DFT results

With r2SCAN with HSE06 band edges, we obtain for a Cu/BeTe(001) stack (remark: this method failed a lab check: a barrier's change between two contacts on one III–V crystal; this method failed a lab check: a barrier's change between two nitrides or other such compounds on Si or Ge) an n-SBH of 1.77 eV and a p-SBH of 0.641 eV.
With r2SCAN with HSE06 band edges, we obtain for a Ti2AlN/ZnS(001) stack (remark: this method failed a lab check: a barrier's change between two contacts on one III–V crystal; this method failed a lab check: a barrier's change between two nitrides or other such compounds on Si or Ge) an n-SBH of 0.818 eV and a p-SBH of 2.54 eV.